With WC, we obtain for Al incorporated on the Zn sublattice (site 4 of 5) in MgHg2Zn5S8 in P3m1, no. 156 (1-in-15 replacement) (remark: doubtful: it includes the strain energy of another functional's geometry) a substitution energy E_sub of 0.38 eV. With r2SCAN meta-GGA, we obtain for a neutral Ta vacancy (14-fold site) in Ta3W4 in I4/mmm (35-atom cell) an average nearest-neighbor outward relaxation at the defect site of -0.025 Å and a maximum change in position of a host atom of 0.091 Å. Calculations on a neutral C-site vacancy in TlCrC2O6 in R-3, no. 148 (calculated in a cell of 30 atoms) with vdW-DF-C09 yield a cell spin magnetic moment of 5 μ_B and a max. atomic spin moment m_s of 1.625 μ_B. With HSE06 hybrid DFT, we obtain for Au incorporated on the Rh sublattice (site 2 of 3) in Ca2RuRh3Si4 in P-4m2, no. 115 (1-in-12 replacement) a density of states within about 0.4 eV of the Fermi energy of 0.289 states/eV per atom. With r2SCAN meta-GGA, we obtain for NiTeS in P3m1 (remark: doubtful: it includes the strain energy of another functional's geometry) a formation energy of -0.26 eV per atom. Calculations on TiV2 in I4/mmm, no. 139 with MEAM (force field) (remark: doubtful: it relaxed to a cell whose proportions differ from the given one's by over 8%) yield a c44 of 105.5 GPa, a VRH Poisson's ratio of 0.256, a longitudinal sound speed in the polycrystalline material of 7.169 km s⁻¹, an aggregate shear-wave velocity V_S of 4.106 km s⁻¹ and a Debye temperature from elastic wave velocities of 548.2 K. With vdW-DF-cx, we obtain for Ta3Mo5 in Cmmm, no. 65 a density of states within about 0.4 eV of the Fermi energy of 0.571 states/eV per atom. With WC, we obtain for the (001) surface of Pt8PdAl2 in C2/m (5.9 Å film) a vacuum work function of 4.88 eV. With r2SCAN meta-GGA, we obtain for a neutral As-site vacancy (site 2 of 6) in Ga3Al4PAs6 in Cm, no. 8 (calculated in a cell of 28 atoms) an average nearest-neighbor outward relaxation at the defect site of -0.296 Å and a maximum change in position of a host atom of 0.434 Å. Calculations on the (11-20) surface of Ti4TaRu3Cu2 in R3m (8.7 Å film) with HSE06 hybrid DFT yield a density of states within about 0.2 eV of the Fermi energy of 0.512 states/eV per atom. Calculations on the (100) facet of W4Mo in I4/m, no. 87 (7.0-Å-thick slab) with r2SCAN+rVV10 yield a density of states within about 0.2 eV of the Fermi energy of 0.867 states/eV per atom. With r2SCAN+D3(BJ)-ATM, we obtain for the (11-20) facet of SnZrBr6 in R-3, no. 148 (6.8-Å-thick slab) an electron affinity (EA) of 4.03 eV.